Calculated properties

At the DFT (r2SCAN) level, Ir on Ga's site in zinc-blende GaP (space group F-43m) (net spin 0 μB at charge 0 and 1 μB at charge -1, in a metastable form at charge -1) (remark: the spin is unsure; such energies were too low in their lab check) shows a vertical PL energy, conduction band electron captured by the defect at q = 0 of 0.68 eV, a vertical photoionisation energy for electron release from charge state -1 of 0.99 eV, an Eem^vert (h⁺ capture, initial q = -1) of 0.86 eV and a vertical optical ionization energy, hole to the valence band, initial charge state 0 of 1.17 eV.
According to DFT (r2SCAN), Si-site Mn in sinoite (Si2N2O) (net spin moment: 2 μB for charge +1, 3 μB for charge 0) (remark: such energies were too low in their lab check) has a vertical PL energy, conduction band electron captured by the defect at q = +1 of 3.83 eV, a vertical photoionisation energy for electron release from charge state 0 of 5.59 eV and a vertical optical ionization energy, hole to the valence band, initial charge state +1 of 1.80 eV.
According to HISS, O-site S in ordered Hf0.5Zr0.5O2 (space group Pc, monoclinic) (O site, CN = 2 Hf + 1 Zr, ⟨d⟩ = 2.11 Å, M = 1 μB (q = +1) and 0 μB (q = 0)) (remark: one charge is never the lowest (negative U); the host also self-traps holes; such values missed their lab check) has an Eem^vert (h⁺ capture, initial q = 0) of 1.03 eV and a vertical optical ionization energy, hole to the valence band, initial charge state +1 of 3.11 eV.
At the DD-r2SCAN level, Ga-site Li adjacent to Ga-site Ge in wurtzite GaN (space group P6_3mc, hexagonal) (net spin moment: 2 μB for charge +1, 1 μB for charge 0) (remark: such values missed their lab check) shows a vertical PL energy, conduction band electron captured by the defect at q = +1 of 2.41 eV and a vertical optical ionization energy, hole to the valence band, initial charge state +1 of 1.28 eV.
According to DD-r2SCAN, Al-site Fe in rhombohedral AlLaO3 (space group R-3c, rhombohedral) (net spin moment: 4 μB for charge +1, 5 μB for charge 0) (remark: such values missed their lab check) has a vertical PL energy, conduction band electron captured by the defect at q = +1 of 3.75 eV, a vertical photoionisation energy for electron release from charge state 0 of 6.11 eV, an Eem^vert (h⁺ capture, initial q = 0) of 0.14 eV and a vertical optical ionization energy, hole to the valence band, initial charge state +1 of 2.50 eV.
According to hybrid DFT (HSE06), Au on Al's site in wurtzite AlN (space group P63mc) (net spin 1 μB at charge -1 and 0 μB at charge -2) (remark: such energies were too low in their lab check) has a vertical PL energy, conduction band electron captured by the defect at q = -1 of 2.13 eV, a vertical photoionisation energy for electron release from charge state -2 of 3.50 eV, an Eem^vert (h⁺ capture, initial q = -2) of 2.09 eV and a vertical optical ionization energy, hole to the valence band, initial charge state -1 of 3.46 eV.
According to hybrid DFT (HSE06), O-site C in α-Al2O3 (net spin moment: 1 μB for charge +1, 2 μB for charge 0) (remark: one charge is never the lowest (negative U); a lower electronic state was found; such energies were too low in their lab check) has a vertical PL energy, conduction band electron captured by the defect at q = +1 of 0.32 eV, a vertical photoionisation energy for electron release from charge state 0 of 7.16 eV, an Eem^vert (h⁺ capture, initial q = 0) of 0.95 eV and a vertical optical ionization energy, hole to the valence band, initial charge state +1 of 7.79 eV.
At the DFT (r2SCAN) level, La-site Ti in A-type La2O3 (net spin moment: 0 μB for charge +1, 1 μB for charge 0) (remark: the host also self-traps holes; such energies were too low in their lab check) shows an Eem^vert (h⁺ capture, initial q = 0) of 2.33 eV.
According to hybrid DFT (HSE06), Zn-site Sb in ZnTe (space group F-43m, cubic) (net spin moment: 1 μB for charge 0, 0 μB for charge -1) (remark: such energies were too low in their lab check) has a vertical PL energy, conduction band electron captured by the defect at q = 0 of 0.17 eV, a vertical photoionisation energy for electron release from charge state -1 of 1.35 eV, an Eem^vert (h⁺ capture, initial q = -1) of 0.90 eV and a vertical optical ionization energy, hole to the valence band, initial charge state 0 of 2.08 eV.
According to HISS, the W interstitial in baddeleyite-type HfO2 (net spin moment: 0 μB for charge 0, 1 μB for charge -1) (remark: the spin is unsure; a lower electronic state was found; the host also self-traps holes; such values missed their lab check) has an Eem^vert (h⁺ capture, initial q = -1) of 4.70 eV.
At the DFT (r2SCAN) level, Ti on Ga's site next to a vacancy of O in β-Ga2O3 (space group C2/m) (on the Ga site with 6 O neighbours at a mean 2.00 Å and the O site with 3 Ga neighbours at a mean 1.87 Å, net spin 1 μB at charge +2 and 0 μB at charge +1, in a metastable form at charge +2) (remark: one charge is never the lowest (negative U); the pair isn't bound at some charges; such energies were too low in their lab check) shows a vertical PL energy, conduction band electron captured by the defect at q = +2 of 0.94 eV.
According to hybrid DFT (HSE06), Si-site P adjacent to O-site C in alpha-quartz SiO2 (net spin moment: 1 μB for charge 0, 0 μB for charge -1) (remark: such energies were too low in their lab check) has a vertical PL energy, conduction band electron captured by the defect at q = 0 of 1.52 eV, a vertical photoionisation energy for electron release from charge state -1 of 4.00 eV, an Eem^vert (h⁺ capture, initial q = -1) of 3.82 eV and a vertical optical ionization energy, hole to the valence band, initial charge state 0 of 6.30 eV.
At the HISS level, Pt on Si's site next to S on Si's site in diamond cubic Si (space group Fd-3m) (net spin 1 μB at charge -1 and 0 μB at charge -2, in a metastable form at charge -1) (remark: it has rearranged away from the named sites; one charge is never the lowest (negative U); such values missed their lab check) shows a vertical PL energy, conduction band electron captured by the defect at q = -1 of 0.49 eV, a vertical photoionisation energy for electron release from charge state -2 of 1.09 eV, an Eem^vert (h⁺ capture, initial q = -2) of 0.33 eV and a vertical optical ionization energy, hole to the valence band, initial charge state -1 of 0.93 eV.
At the DD-r2SCAN level, the F interstitial adjacent to In-site Hf in ZnGaInO4 (space group P2/m, monoclinic) (ordered cation arrangement, at the In site with 6 O nearest neighbours, mean distance 2.19 Å, net magnetization 1 μB in charge state +1 and 0 μB in charge state 0, metastable structure in charge state 0) (remark: such values missed their lab check) shows a vertical PL energy, conduction band electron captured by the defect at q = +1 of 0.38 eV, a vertical photoionisation energy for electron release from charge state 0 of 3.69 eV, an Eem^vert (h⁺ capture, initial q = 0) of 0.40 eV and a vertical optical ionization energy, hole to the valence band, initial charge state +1 of 3.71 eV.
According to hybrid DFT (HSE06), Si-site P adjacent to Si-site P in β-Si3N4 (space group P6_3/m, hexagonal) (net spin moment: 1 μB for charge -1, 0 μB for charge -2) (remark: it has rearranged away from the named sites; one charge is never the lowest (negative U); such energies were too low in their lab check) has a vertical PL energy, conduction band electron captured by the defect at q = -1 of 0.19 eV, a vertical photoionisation energy for electron release from charge state -2 of 2.82 eV, an Eem^vert (h⁺ capture, initial q = -2) of 2.95 eV and a vertical optical ionization energy, hole to the valence band, initial charge state -1 of 5.57 eV.
According to HISS, a substitutional Pt impurity in diamond (C) (net spin moment: 1 μB for charge +1, 0 μB for charge 0) (remark: the spin is unsure; such values missed their lab check) has a vertical PL energy, conduction band electron captured by the defect at q = +1 of 2.94 eV, a vertical photoionisation energy for electron release from charge state 0 of 3.67 eV, an Eem^vert (h⁺ capture, initial q = 0) of 2.35 eV and a vertical optical ionization energy, hole to the valence band, initial charge state +1 of 3.08 eV.
According to DD-r2SCAN, Cr on Ti's site in anatase TiO2 (space group I41/amd) (net spin 2 μB at charge 0 and 3 μB at charge -1) (remark: the host also self-traps holes; such values missed their lab check) has an Eem^vert (h⁺ capture, initial q = -1) of 0.82 eV and a vertical optical ionization energy, hole to the valence band, initial charge state 0 of 3.02 eV.
At the DFT (r2SCAN) level, Zn on Hf's site in HfSiO4 (space group I41/amd) (net spin 0 μB at charge 0 and 1 μB at charge -1, in a metastable form at charge -1) (remark: the spin is unsure; one charge is never the lowest (negative U); less sure for a partly filled level; such energies were too low in their lab check) shows a vertical PL energy, conduction band electron captured by the defect at q = 0 of 1.29 eV and a vertical optical ionization energy, hole to the valence band, initial charge state 0 of 4.70 eV.
According to hybrid DFT (HSE06), Ti-site Cd in antiferrodistortive TiSrO3 (net spin moment: 1 μB for charge -1, 0 μB for charge -2) (remark: one charge is never the lowest (negative U); depends on the cell's size; may include a distortion of the host itself; such energies were too low in their lab check) has a vertical PL energy, conduction band electron captured by the defect at q = -1 of 1.35 eV and a vertical optical ionization energy, hole to the valence band, initial charge state -1 of 2.00 eV.
According to DFT (r2SCAN), interstitial N in cubic BN (net spin moment: 2 μB for charge +1, 1 μB for charge 0) (remark: such energies were too low in their lab check) has a vertical PL energy, conduction band electron captured by the defect at q = +1 of 3.03 eV, a vertical photoionisation energy for electron release from charge state 0 of 4.31 eV, an Eem^vert (h⁺ capture, initial q = 0) of 0.68 eV and a vertical optical ionization energy, hole to the valence band, initial charge state +1 of 1.97 eV.
According to DD-r2SCAN, As on O's site in monoclinic ZrO2 (space group P21/c) (on the O site with 3 Zr neighbours at a mean 2.09 Å, net spin 1 μB at charge 0 and 0 μB at charge -1) (remark: it has rearranged away from the named sites; one charge is never the lowest (negative U); such values missed their lab check) has a vertical PL energy, conduction band electron captured by the defect at q = 0 of 1.32 eV and a vertical photoionisation energy for electron release from charge state -1 of 3.14 eV.
At the HISS level, a Si-site vacancy adjacent to Si-site Ti in 4H-SiC (at the h site of Si and the k site of Si, spin moment 2 μB in charge state -2 and 1 μB in charge state -3) (remark: such values missed their lab check) shows a vertical PL energy, conduction band electron captured by the defect at q = -2 of 0.21 eV, a vertical photoionisation energy for electron release from charge state -3 of 1.16 eV, an Eem^vert (h⁺ capture, initial q = -3) of 2.53 eV and a vertical optical ionization energy, hole to the valence band, initial charge state -2 of 3.47 eV.
According to DFT (r2SCAN), Mg on In's site next to a vacancy of In in bixbyite In2O3 (space group Ia-3) (on the In site with 6 O neighbours at a mean 2.18 Å and the In site with 6 O neighbours at a mean 2.19 Å, net spin 2 μB at charge 0 and 1 μB at charge -1) (remark: the host also self-traps holes; such energies were too low in their lab check) has an Eem^vert (h⁺ capture, initial q = -1) of 0.19 eV.
At the hybrid DFT (HSE06) level, a vacancy of As next to interstitial H in zinc-blende GaAs (space group F-43m) (net spin 0 μB at charge +2 and 1 μB at charge +1, in a metastable form at charge +1) (remark: one charge is never the lowest (negative U); such energies were too low in their lab check) shows a vertical PL energy, conduction band electron captured by the defect at q = +2 of 0.14 eV, a vertical photoionisation energy for electron release from charge state +1 of 1.11 eV, an Eem^vert (h⁺ capture, initial q = +1) of 0.24 eV and a vertical optical ionization energy, hole to the valence band, initial charge state +2 of 1.21 eV.
According to hybrid DFT (HSE06), Cd-site Zr in sphalerite-type CdTe (net spin moment: 0 μB for charge +2, 1 μB for charge +1) (remark: such energies were too low in their lab check) has a vertical PL energy, conduction band electron captured by the defect at q = +2 of 0.41 eV, a vertical photoionisation energy for electron release from charge state +1 of 0.91 eV, an Eem^vert (h⁺ capture, initial q = +1) of 0.60 eV and a vertical optical ionization energy, hole to the valence band, initial charge state +2 of 1.10 eV.
At the DD-r2SCAN level, a W-site vacancy in 2H-WSe2 (net magnetization 2 μB (q = 0), 3 μB (q = -1), metastable geometry for q = 0) (remark: the spin is unsure; such values missed their lab check) shows a vertical PL energy, conduction band electron captured by the defect at q = 0 of 0.94 eV, a vertical photoionisation energy for electron release from charge state -1 of 1.10 eV, an Eem^vert (h⁺ capture, initial q = -1) of 0.34 eV and a vertical optical ionization energy, hole to the valence band, initial charge state 0 of 0.51 eV.
According to DD-r2SCAN, Ge-site Ag in rutile GeO2 (space group P4_2/mnm, tetragonal) (net spin moment: 2 μB for charge -1, 1 μB for charge -2) (remark: such values missed their lab check) has a vertical PL energy, conduction band electron captured by the defect at q = -1 of 0.44 eV, a vertical photoionisation energy for electron release from charge state -2 of 2.37 eV, an Eem^vert (h⁺ capture, initial q = -2) of 2.63 eV and a vertical optical ionization energy, hole to the valence band, initial charge state -1 of 4.56 eV.
According to DFT (r2SCAN), the H interstitial adjacent to Zn-site Si in wurtzite ZnO (space group P6_3mc, hexagonal) (net spin moment: 1 μB for charge +2, 0 μB for charge +1) (remark: one charge is never the lowest (negative U); the pair isn't bound at some charges; such energies were too low in their lab check) has a vertical PL energy, conduction band electron captured by the defect at q = +2 of 0.10 eV and a vertical optical ionization energy, hole to the valence band, initial charge state +2 of 1.16 eV.